Calculated properties

1. Rb2TaTe3O12 [R-3m]: r²SCAN net magnetic moment 0.00 μB/atom
2. SrZrV2O8 [C2/m, #12]: r2SCAN shifted to the HSE06 gap onset of direct absorption at 1 per μm 4.64 eV, computed onset above band gap 0.15 eV, onset of direct absorption at 10 per μm 5.17 eV, direct absorption at 589 nm 0.00 per μm, efficiency of an ideal solar cell 0.5 μm thick by direct absorption 0.0 %
3. KLiLaTe4 [P4/nmm, #129]: r2SCAN+rVV10 field gradient's asymmetry (La) 0.00, quadrupole coupling size (La) 4.51 MHz, highest NQR line (La) 0.966 MHz
4. Na2Pa2ZrSe6 [C2/m, #12]: r2SCAN+rVV10 mean Bader charge (Na) 0.86 e, mean Bader charge (Pa) 1.96 e, mean Bader charge (Zr) 1.75 e, mean Bader charge (Se) -1.23 e
5. trirutile LiFe2F6 [P4_2nm, #102]: r2SCAN+U gap slope with pressure -16.8 meV/GPa, computed gap slope with log volume 1.33 eV, computed least direct gap slope with log volume 1.17 eV, log moment slope with log volume 0.04, hydrostatic bulk modulus 79.6 GPa
6. NaPuSn2Te4 [P2/m, #10]: r2SCAN+rVV10 volume 32.2 Å³/atom
7. hexagonal CsMnF3 [P63/mmc]: r2SCAN+U bulk over shear modulus 2.16, longitudinal sound speed 4.34 km/s, transverse sound speed 2.33 km/s, mean sound speed 2.60 km/s, Debye temperature 301 K, minimum lattice thermal conductivity 0.76 W/(m K)
8. Sr2ZnUO6 [P2_1/c, #14]: HSE06 computed least direct gap 3.66 eV, computed band gap with spin-orbit coupling 3.36 eV, computed least direct gap with spin-orbit coupling 3.38 eV
9. CrRh3 [P6_3/mmc, #194]: r²SCAN (remark: metallic, and in good metals electrons carry most of the heat) bulk over shear modulus 2.10, longitudinal sound speed 5.86 km/s, transverse sound speed 3.16 km/s, mean sound speed 3.53 km/s, Debye temperature 441 K, minimum lattice thermal conductivity 1.2 W/(m K)
10. Ca2Zn5Si [Cmcm, #63]: r²SCAN volume 19.0 Å³/atom
11. NH4TlCl4 [I4_1/a, #88]: HSE06 computed band gap 3.72 eV
12. Ba3MgPt2O9 [P-3m1, #164]: r²SCAN magnetisation 0.12 T, spin polarisation at Fermi level -99 %
13. Sb3O2S2 [C2/m, #12]: r2SCAN+rVV10 field gradient Vzz (O) -7.77 ×10²¹ V/m², field gradient's asymmetry (O) 0.18, quadrupole coupling size (O) 4.81 MHz, highest NQR line (O) 1.43 MHz, field gradient Vzz (S) 6.09 ×10²¹ V/m², field gradient's asymmetry (S) 0.89
14. ordered CoGa0.2Al0.8 [P4/mmm, #123]: r²SCAN nearest neighbours (Co–Al) 2.45 Å, nearest neighbours (Co–Ga) 2.46 Å
15. C6H4Cu2N2S2 [Ama2, #40]: r2SCAN+rVV10 mean electron effective mass 1.50 m_e
16. Tl2Cr2SnS6 [P-31m, #162]: r²SCAN hole mass (in the ab plane) 2.8 m_e, hole mass (along c) 0.20 m_e